First-principles data

LDA gives HgZnSeS [Cc] (remark: doubtful: the gap is so narrow that the bands may be crossed or inverted) a calculated VBM–CBM gap of 0.1 eV.

r²SCAN+rVV10 gives tin monoxide [Pca21] (at 2 GPa) a lattice parameter a of 5.216 Å, a length of lattice vector b of 5.459 Å, a cell length c of 4.945 Å, a mass density of 6.354 g/cc, a nearest-neighbor distance averaged over all atoms of 2.098 Å and a minimum first-shell distance around Sn of 2.098 Å. In experiments on SnO (tP4, P4/nmm) at ambient pressure, the density is 6.45 g/cm³.